Simulation summary

formula & system & theory & VBM depth below vacuum [eV] \\
\hline
Sn3SO6 & sheet & DFT-PBEsol & 5.7 \\